Simulation summary

CoAg intermetallic [P4/mmm] by r²SCAN+rVV10 (remark: doubtful: it includes the strain energy of another functional's geometry) => alloy formation energy referenced to the Fm3̄m phases of silver and cobalt 451.5 meV per atom
Co₃Ag intermetallic [Pm3̄m] by DFT (PBEsol) (remark: doubtful: the cell and its end members may not have kept one structure) => alloy formation energy referenced to the Fm3̄m phases of silver and cobalt 338.1 meV per atom